{"formula": "Mo3 Ru1", "sg": "Fm-3m", "xc": "MACE-MPA-0 (machine-learned potential)", "remark": "doubtful: the cell and its end members may not have kept one structure", "energy of mixing from Mo and Ru in the Im-3m structure [meV/atom]": 19.40}